Simulation summary

Ca5InSi2 [Fmmm], neutral Si vacancy, 32-atom cell
functional: r2SCAN meta-GGA
DOS within ~0.4 eV of EF: 0.500 states/eV per atom

S8 Ta1 Zr3 [R3̄m], atomically thin sheet, 3L
functional: r²SCAN+D3(BJ)
energy of cleavage: 0.37 J m⁻²